DFT (r2SCAN) predicts that Ta-doped SnO2 (P42/mnm, 6.25% of Sn sites substituted, 1.7×10²¹ cm⁻³) (periodic charge-neutral doping, pristine r2SCAN lattice constants, SOC not included) (remark: the same calculation in HSE06 missed its lab check) has a calculated carrier-induced bandgap shift at matched electron density (undoped host, uniform neutralising background) of -0.012 eV, a blue shift of the absorption edge of the undoped host at the same electron concentration in jellium of 1.813 eV, an optical mass m_opt with the donors replaced by host atoms and jellium at the same free-electron count of 0.453 m0 and an unscreened ħω_p (undoped host, same electron count, jellium background) of 2.29 eV. LAK on r²SCAN geometries predicts that a Zn atom (neighbours O at 1.98, 1.98, 2.01 and 2.09 Å; nearest metal Zn at 2.80 Å; 4.44 Å from the defect) at interstitial H (charge 0; as H on metal; nearest metals Zn at 1.7 Å, In at 2.2 Å, Zn at 2.5 Å, Ga at 2.8 Å and In at 3.1 Å) in amorphous InGaZnO4 of low density (5.24 g/cm³) (remark: a learned potential made the glass; the structure isn't a minimum in HSE06; this form is never the stable one in HSE06) has a s-like net spin within the atom's PAW radius of -0.001 electrons, a p component of the local spin magnetization in the PAW sphere of 0.003 electrons and a d contribution to the atomic spin moment inside the PAW sphere of 0.008 electrons. LC-ωPBE-D3(BJ)/SMD//B3LYP-D4 predicts that the aqueous reaction Si(OH)(CH3)(OSiH3)2 + HF → CH4 + SiF(OH)(OSiH3)2 (undissociated molecules at 1 mol/L in pure water, no explicit solvent) (remark: checked against only a few measurements; the continuum hydrates HF too weakly) has a ΔG at 25 °C of -120.8 kJ/mol. RPBE + transition-state theory with r²SCAN vibrations gives titanium disilicide in #70 (Ti excess of 0.2 at.%, cell axes labeled in order of increasing length) (remark: the same calculation in r2SCAN missed its lab check on diffusion in compounds; leaves out a mechanism that could be faster; a lower path may exist) an Ea of the formula-unit net-transport diffusivity (not tracer) at 300 °C, ∥ b of 3.24 eV, a common logarithm of the b-axis net-transport diffusivity (not the tracer value) of whole formula units in cm²/s at 100 °C of -44.3, a common logarithm of the b-axis net-transport diffusivity (not the tracer value) of whole formula units in cm²/s at 300 °C of -29.1 and a common logarithm of the b-axis net-transport diffusivity (not the tracer value) of whole formula units in cm²/s at 400 °C of -24.9. DFT (r2SCAN) gives interstitial H diffusion in CNTi2 in #141 (remark: not checked against measurements) a 3D migration energy barrier Em without zero-point correction of 0.57 eV and a zero-point-corrected energy barrier to three-dimensional migration of 0.44 eV. RPBE//rev-vdW-DF2 predicts that OCHNCHCO/Cu(111) (remark: the same calculation in rev-vdW-DF2 missed its lab check) has a formation energy w.r.t. H2O(g) + CH4(g) + NH3(g) + H2(g) of 7.51 eV. G0W0 from r²SCAN + r²SCAN relaxation energies gives interstitial Cu in α-Al2O3 in R-3c (remark: a lower state may be missing; less sure for a partly filled d or f shell; the host's gap may be too narrow; not converged with the cell's size; not checked against measurements) a (2+/+) defect level above the top of the valence band of 3.63 eV. RPBE//rev-vdW-DF2 predicts that SiHCl2(ads) → SiHCl(ads) + Cl(ads) on the Ni(111) surface has an ETS − EIS, with the adsorbed reactant as initial state of 0.08 eV. a collision-limit estimate on PBE0-D3(BJ) predicts that the gas-phase reaction La(allyl)3 → La(allyl)2 + allyl (remark: not checked against measurements) has a log10 of an upper bound on the high-pressure rate constant in s⁻¹ at 200 °C of -11.3, a log10 of an upper bound on the high-pressure rate constant in s⁻¹ at 300 °C of -5.9 and a log10 of an upper bound on the high-pressure rate constant in s⁻¹ at 400 °C of -2.1. rev-vdW-DF2//r²SCAN+rVV10 gives the removal of one surface atom as TiCl(g) on TiN (100) surface, bare before adsorption, with 1.4 × 10¹⁴ Cl atoms/cm² adsorbed (simulation cell with a 0.71 nm² cross-section parallel to the surface) (remark: not checked against measurements; an upper bound) an energy cost of removal at the easiest site found, with any ligands abstracted from the surface of 8.17 eV. HSE06 on r²SCAN geometries predicts that an H atom (neighbours Ga at 1.55 Å (which has 3 O), Zn at 1.98 Å (4 O); nearest O at 2.41 and 2.62 Å) at an O vacancy holding one H (charge 0; as H on metal; the missing O was bonded to 2 In, 1 Ga and 1 Zn; nearest metals In at 1.7 Å, In at 1.8 Å, Ga at 2.5 Å, Zn at 2.6 Å and Zn at 3.2 Å) in amorphous 2:1:3 indium-gallium-zinc oxide (remark: a learned potential made the glass; this form is never the stable one in HSE06) has a s-like net spin within the atom's PAW radius of 0.009 electrons. r²SCAN+rVV10 gives single Cu atom on freestanding monolayer 1H-WS2 with a V_W defect (initial adsorption site, periodic layer of 80 atoms per supercell) a HOMO level, with the atom-side vacuum level as zero of -5.44 eV and an E_LUMO − E_vac (atom side) of -5.05 eV. r²SCAN ΔSCF on r²SCAN+rVV10 geometries gives a C atom (bonded to 3 H and Si; one of 3 alike) of intact adsorbed SiMe3(OEt) on hydroxylated monoclinic HfO2(-111), with 2.3 terminal OH and 2.3 bridging OH per nm² (coverage 0.76 per nm²) (remark: not checked against measurements) a core-level C 1s binding-energy shift (relative to C bonded to 3 H and Si in gaseous SiMe3(OEt)) of -0.55 eV, an initial-state part of the C 1s shift (relative to C bonded to 3 H and Si in gaseous SiMe3(OEt)) of 0.70 eV and a final-state (screening) part of the C 1s shift (relative to C bonded to 3 H and Si in gaseous SiMe3(OEt)) of -1.25 eV. r²SCAN+rVV10//rev-vdW-DF2 predicts that the reaction Al(CH3)2Cl* → Al(CH3)2* + Cl* on Al-terminated θ-CuAl2(001) precovered with 15.7 Al per nm² (1.46 nm² of surface per periodic cell) (remark: the same calculation in rev-vdW-DF2 missed its lab check on clean surfaces' barriers; the surface itself rearranges) has an ETS − EIS, with the adsorbed reactant as initial state of 0.36 eV, a reverse Ea relative to isolated adsorbed products of 0.22 eV, a saddle-point energy with respect to the gaseous reactant of -0.99 eV and a ΔETS relative to the clean surface (gas-phase reference for both) of -0.05 eV. DFT (r2SCAN) gives the B–Mg complex (B_Si–Mg_Si) in α-quartz silica (charge 0, C1 symmetry, local vibrational mode: the 3rd highest of 4, in a phonon gap) (remark: its lab check passed, but had no case like this; may lie within the host's longitudinal optical band) a wave number within the harmonic approximation of 911 cm^-1 and a harmonic vibrational frequency with the defect's ¹¹B replaced by ¹⁰B of 917 cm^-1. r²SCAN-D4//ωB97X-D3(BJ) predicts that the gas-phase dissociative ionization e⁻ + Hf(OiPr) → Hf + OiPr⁺ (rearranged) + 2 e⁻ (remark: not checked against measurements; an atom's spin-orbit lowering may be too small) has a thermodynamic threshold energy at 0 K of 10.91 eV. optB88-vdW on rev-vdW-DF2 geometries gives an ordered monolayer of the thiol C8H18S (R-SH → RS* + H*, R = octyl, H* on a surface anion) on pristine m-WO3(001) (molecules packed at 3.69 per nm², 2 to a cell) (remark: this kind of calculation missed its lab check; such changes were mostly too negative; protons moved, so the layer isn't quite the equation's product) a vacuum level shift ΔE_vac on coating, excluding band bending of -1.85 eV. DFT (r2SCAN) predicts that Ge on Zr's site next to interstitial O in monoclinic ZrO2 in P21/c (in its lowest form at each charge) (remark: the supercell may bias an open shell's anisotropy; not checked against measurements) has a lowest principal value of the defect elastic dipole, q = +1, Fermi energy at the valence-band maximum (expansion positive) of -5.8 eV, an elastic dipole P_mid (intermediate eigenvalue, positive for outward expansion of the crystal), charge +1, EF = VBM of 1.8 eV and a largest principal elastic dipole component, q = +1, Fermi level referenced to and set at the VBM (positive sign for lattice dilation) of 9.9 eV. rev-vdW-DF2//r²SCAN+rVV10 predicts that Mo(NtBu)2(NMe2)2 adsorbed on amorphous Si3N4 with 4.3 NH2 and 4.3 NH per nm² (adsorbed as the whole molecule, 0.43 per square nanometre) (remark: not checked against measurements; partly dissociated, with a bond stretched by over 18%; one small patch, and a learned potential made the glass; the surface is metastable, as it has a lower form; a bond of the surface opens) has an E_slab+ads − E_slab − E_ads,free of -1.17 eV. rev-vdW-DF2 gives Ta(CH3)3Cl* → Ta(CH3)3* + Cl* on the Al-terminated Al3Ta(110) surface (remark: this method missed its lab check) an ETS − EIS, with the adsorbed reactant as initial state of 0.52 eV. HSE06 on r²SCAN geometries predicts that an O atom (bonded to 2 In, 1 Ga and 1 Zn; 3.25 Å from the defect) at an O vacancy holding one H (charge -1; as H on metal; the missing O was bonded to 3 In and 1 Zn; nearest metals Ga at 1.6 Å, In at 1.7 Å, In at 2.4 Å, Zn at 3.0 Å and In at 3.6 Å) in amorphous 2:1:1 indium-gallium-zinc oxide (remark: such values missed their lab check; a learned potential made the glass; metals trap two of the electrons, and in HSE06 such forms are almost never as stable as charge +1) has an electric quadrupole coupling constant C_Q of the O-17 nucleus of -3.84 MHz. optB88-vdW//r²SCAN+rVV10 predicts that MoOF4 adsorbed on a full inhibitor layer of butanethiol (bound by BuSH → C4H9* + S* + ½ H2; 2.7 per nm²) on clean W(110) surface (cell footprint 1.48 nm²) (remark: not checked against measurements; the inhibitors move aside, over an unknown barrier) has an adsorption energy for molecular (undissociated) adsorption, negative if favorable of -2.62 eV. PBE0-D3(BJ) predicts that the gas-phase reaction Be(OtBu)2 → Be(OtBu) + OtBu (remark: not checked against measurements) has a BDE at 298 K of 493.1 kJ/mol and a reaction entropy change at 298 K, 1 bar of 166 J/(mol K). ωB97M-V/SMD//B3LYP-D4 predicts that the etch reaction of SiH(SiH3)2-SiH3 with NH4⁺/F⁻ (silicon cluster model, Si-Si bond breaking, aqueous) (explicit solvation by 3 extra waters, 1 molar etchant in preassociated form, associative channel) (remark: this method missed its lab check) has a ΔG‡ at 25 °C (maximum rise in G from the reactants or any prior minimum) of 118.7 kJ/mol and a log10 of the reaction rate per bond in 1/s from the Eyring equation at 25 °C with the preassociated etchant complex at 1 M of -8.0.